Calculated properties

Task: estimate the PBEsol result for the (11-20) surface of FeCo4Ni (P3m1) (7.4 Å film) (remark: doubtful: two programs disagree under PBEsol).
Answer: density of states within about 0.2 eV of the Fermi energy 1.121 states/eV per atom